DFT results

compound; symmetry; system; method; remark; result
Ag2GaTe3; Cc, No. 9; -; r2SCAN+rVV10; -; net moment 0.00 μB/atom
Ti3Cu2O; P4132, No. 213; -; DFT-PBEsol; -; volume 12.2 Å³/atom
SrCoAl4; Pmma, No. 51; -; DFT (r2SCAN); -; bulk modulus 63 GPa
Sn2Ge4Te7; R-3m, No. 166; -; r2SCAN+rVV10; -; volume 28.8 Å³/atom
Sr3Te2O9; P63/mmc, No. 194; -; G0W0 with spin-orbit coupling; -; computed band gap 5.26 eV
ZrIn3; I4/mmm, No. 139; -; r2SCAN+rVV10; -; computed band gap 0.00 eV
KInSe2; I4/mcm, No. 140; (110) face; r2SCAN+rVV10; about 2.3 eV more on a face of like energy; "semilocal electron affinity 1.52 eV; semilocal ionisation energy 3.76 eV"
Gd3YO6; R-3, No. 148; (11-23) face; r2SCAN+rVV10; -; surface energy 1.46 J/m2